Calculated properties

simple cubic Sb
functional: SevenNet-l3i5 (machine-learned potential)
bulk elastic modulus: 53 GPa
lab value: Sb (R-3m): bulk modulus = 38.3 GPa (298 K, isothermal)

MgZn7S8 in P3m1
functional: PBE
V/N: 20.6 A^3/atom